{"compound": "Al2InP2Sb", "space_group": "Cm", "method": "r²SCAN", "formation energy [eV per atom]": -0.45}
{"compound": "Hg4CdSe2Te3", "space_group": "I-4m2", "method": "HISS", "theoretical smallest direct gap [eV]": 0.448, "hole mass (harmonic mean over directions) [m_e]": 0.095}
{"compound": "TaSe2", "space_group": "R-3m", "system": "-0.75% axial strain in the [11-20] direction", "method": "r2SCAN+D3(BJ)", "lowest optical phonon at the zone centre (negative if imaginary) [cm⁻¹]": 152.3}
{"compound": "Pt2HfSr", "space_group": "P4/mmm", "method": "r²SCAN", "formation energy [eV per atom]": -1.01}
{"compound": "NbTi2Sb", "space_group": "Ama2", "method": "GGA-PBEsol", "remark": "doubtful", "resistivity at 300 K [μΩ cm]": 125.3}
{"compound": "TiHf2SiO8", "space_group": "I-4m2", "method": "DFT-LDA", "energy of mixing from HfSiO4 and HfTiO4 in the I41/amd structure [meV/atom]": 10.80}
{"compound": "La2SrBaI10", "space_group": "C2", "method": "PET-OMat-S (machine-learned potential)", "highest zone-centre vibration of the computed cell [cm⁻¹]": 130.4}
{"compound": "VWC2", "space_group": "Pmm2", "method": "r²SCAN", "volume [Å³ per atom]": 9.8}
{"compound": "Hg2LiBSe4", "space_group": "I-4", "method": "r²SCAN", "mean electron effective mass [electron masses]": 0.15}
{"compound": "AsP", "space_group": "P-3m1", "method": "r2SCAN+D3(BJ)", "lattice constant a [Å]": 3.435, "lattice constant c [Å]": 8.983, "density [g/cm³]": 3.830, "mean distance to the nearest neighbour [Å]": 2.368, "shortest distance from P to its first shell of neighbours [Å]": 2.368, "longest distance from P to its first shell of neighbours [Å]": 2.368}
{"compound": "AlTiY2C", "space_group": "P4/mmm", "method": "DFT-LDA", "formation energy [eV per atom]": -0.42}
{"compound": "SnCa8GeP2", "space_group": "I4/mmm", "system": "external pressure of 3 GPa", "method": "PET-OMat-S (machine-learned potential)", "remark": "without LO-TO splitting", "highest zone-center phonon frequency [cm⁻¹]": 239}
{"compound": "stannite Cu2HgSnSe4", "space_group": "I-42m", "system": "+1.5% uniaxial strain along [110]", "method": "N12", "lowest optical phonon at the zone centre (negative if imaginary) [cm⁻¹]": 38.49}
{"compound": "K3Ag3P2", "space_group": "R-3m", "method": "r2SCAN+D4", "theoretical band gap [eV]": 1.40}
{"compound": "Lu2InSn3O6", "space_group": "C2/m", "system": "-3% biaxial strain in the (010) plane", "method": "r2SCAN+SOC", "remark": "doubtful", "energy relative to the unstrained cell [meV/atom]": 22.17}
{"compound": "Ti2V3S4Se6", "space_group": "P3m1", "method": "r2SCAN+rVV10", "volume [Å³ per atom]": 20.0}
{"compound": "InVHfN", "space_group": "P-3m1", "system": "in the HfTiInN lattice", "method": "PBEsol+DMFT", "theoretical band gap [eV]": 0.00}
{"compound": "HgSe", "space_group": "P3221", "system": "-2.25% uniaxial strain along [1-100]", "method": "HSE", "remark": "doubtful: two programs disagree under PBEsol", "theoretical band gap [eV]": 2.02, "lab value": "unstrained HgSe (F-43m): band gap 0.0 eV (zero-gap material)"}
{"compound": "alpha-FeSi2", "method": "vdW-DF3-opt1", "remark": "without LO-TO splitting", "highest zone-center phonon frequency [cm⁻¹]": 547}
{"compound": "SiTe", "space_group": "Cmc2_1", "system": "ε_biax = -2% in the (010) plane", "method": "HSE06+D3(BJ)", "volume [Å³ per atom]": 25.9}
{"compound": "infinite-layer NiLaO2", "system": "ε_biax = -1.6% in the (001) plane", "method": "GGA-PBEsol", "lowest optical phonon at the zone centre (negative if imaginary) [cm⁻¹]": 103.3}
{"compound": "NiCoIr2", "space_group": "C2/m", "method": "HSE", "formation energy [eV per atom]": -0.14}
{"compound": "L12 CuAu3", "method": "r²SCAN", "remark": "doubtful", "density of states within about 0.2 eV of the Fermi level [states/eV per atom]": 0.319}
{"compound": "Cu2FeSr3O6", "space_group": "C2/m", "system": "in the Ca3FeCu2O6 lattice", "method": "r²SCAN", "lowest optical phonon at the zone centre (negative if imaginary) [cm⁻¹]": 111.9}